CH3CH2I* → CH2CH2I* + H* on Mo(110) precovered with 5.3 Br/nm², surface cell area 1.12 nm² by harmonic transition-state theory on optB88-vdW//rev-vdW-DF2 (remark: the same calculation in rev-vdW-DF2 missed its lab check on clean surfaces' barriers; the layer rearranges into a higher form than its reference, and a lower one may exist; any barrier to entering the layer is left out; the saddle is mainly another motion than the bond's breaking; further bonds break past the saddle) → log10(sr) at 300 °C, with sr the reactive sticking coefficient without blocking by the layer 0.0
CH3CH2OH* → CH3CH2O* + H* on Ir(111) with 2.5 nm⁻² of preadsorbed N,N'-dimethylacetamidinate, 1.61 nm² cell, Me-amd: N,N'-dimethylacetamidinate by harmonic transition-state theory on optB88-vdW//rev-vdW-DF2 (remark: the same calculation in rev-vdW-DF2 missed its lab check on clean surfaces' barriers; any barrier to entering the layer is left out) → log10(sr) at 300 °C, with sr the reactive sticking coefficient without blocking by the layer -1.3